KSbF6 (R-3, no. 148) by BLYP+U → lowest Γ-point phonon frequency excluding acoustic modes (imaginary reported as negative) 29.82 cm^-1
Nb3S2 (I4/mmm, no. 139) by vdW-DF2 → lowest Γ-point phonon frequency excluding acoustic modes (imaginary reported as negative) 66.12 cm^-1
W3GaC2 (P6_3/mmc, no. 194) by PET-OMat-S (machine-learned potential) → lowest Γ-point phonon frequency excluding acoustic modes (imaginary reported as negative) 39.40 cm^-1
C10F8 (P21/c), at 1.5 GPa by PET-OMat-S+D3(BJ) (machine-learned potential) → lowest Γ-point phonon frequency excluding acoustic modes (imaginary reported as negative) -35.87 cm^-1